* (021)-oriented CuAs2O6 surface (C2/m, No. 12): r2SCAN+U surface energy 0.86 J/m2
* Y2Al3 (Fdd2, No. 43): r²SCAN shear modulus 47 GPa, Young's modulus 116 GPa